{"formula": "NaBaLaH6", "sg": "P3", "xc": "r2SCAN+rVV10", "density [g/cm^3]": 3.77, "ΔE vs. competing phases [meV/atom]": 32}
{"formula": "LuSe2S", "sg": "Cmcm", "case": "wavelength: 633, thickness: 10", "xc": "r2SCAN", "colour coordinate b*": 13, "chroma C*": 15, "solar absorption efficiency of a flat surface [%]": 34, "VLT of a 10 nm film [%]": 75, "width of the photon-energy range with indefinite permittivity [eV]": 2.69}
{"formula": "Mg6Ir7Al16", "sg": "Fm-3m", "xc": "r2SCAN", "atomic volume [Å³ per atom]": 16}
{"formula": "ferroelectric tin thiohypodiphosphate", "xc": "r2SCAN", "calculated E_gap [eV]": 2.4}
{"formula": "Lu3Ru3SiAs2", "sg": "P-62m", "xc": "r2SCAN, from the Fermi surface", "average plasma frequency ωp [eV]": 3.71}
{"formula": "weberite-type Sm3NbO7", "sg": "C222_1", "xc": "r2SCAN", "clamped-ion dielectric permittivity ε(∞)": 4.49, "wavenumber of the lowest optical phonon at the Γ point [cm^-1]": 73, "ω_max(Γ) with LO–TO splitting [cm^-1]": 833, "mean wavenumber of the polar vibrational modes [cm^-1]": 141}
{"formula": "FeOCl-type zirconium nitride iodide", "xc": "an optimally tuned hybrid (PBE-based, with a spin-orbit correction)", "offset of the lowest direct gap above the band gap, calculated with the optimally tuned hybrid [eV]": 0.00}
{"formula": "Cs2AgCl4", "sg": "I4/mmm", "xc": "r2SCAN", "smallest eigenvalue of the plasma frequency tensor [eV]": 0.24, "solar absorption efficiency of a flat surface [%]": 72, "−ε1/ε2 at 633 nm": 0.00, "reflectance at 633 nm [%]": 5, "T_vis (daylight, 10 nm thick film) [%]": 90}